DFT (PBE) predicts that C substituting for N in ZrN (space group I4/mmm) (under -0.75% of biaxial strain in the (001) plane, 12.5% C) has a N(E) within ~0.4 eV of EF of 0.312 states/eV per atom.
TPSS gives orthorhombic RuCo2PtAl4 (space group Cmmm) (subjected to -1.5% equibiaxial strain parallel to (001), a {100} plane of the underlying tetragonal lattice) a N(E) within ~0.4 eV of EF of 0.320 states/eV per atom.
DFT (PBE) gives neutral Nb on the Ta site in hexagonal TaNb4N5 (space group P-6m2) (40 atoms per supercell) a N(E) within ~0.4 eV of EF of 0.115 states/eV per atom.
DFT (PBE) predicts that neutral Co on the Rh site in rhombohedral RhCo (space group R-3m) (32 atoms per supercell) has a N(E) within ~0.4 eV of EF of 1.408 states/eV per atom, a spin polarisation in the vicinity of the Fermi level of -33.44 %, a total spin moment per cell of 38.8 μ_B and a highest spin moment of any atom of 1.901 μ_B.
DFT (PBEsol) gives tetragonal LiFeP (space group P4/nmm) a N(E) within ~0.4 eV of EF of 0.541 states/eV per atom.
vdW-DF2 predicts that a neutral Ge vacancy (site 3 of 5) in SnSi4Ge5 (space group Cm) (30-atom cell) has a N(E) within ~0.4 eV of EF of 0.202 states/eV per atom.
BLYP predicts that the neutral Ir vacancy (site 1 of 4) in trigonal IrAl (space group P3m1) (32-atom supercell at -3% (0001) epitaxial strain) has a N(E) within ~0.4 eV of EF of 0.517 states/eV per atom.
DFT (PBE) predicts that a neutral Li vacancy (site 2 of 2) in LiCdGa2 (space group P2/m) (24-atom cell) (remark: doubtful: the k-mesh, or the interpolation on it, may be too coarse) has a N(E) within ~0.4 eV of EF of 0.314 states/eV per atom.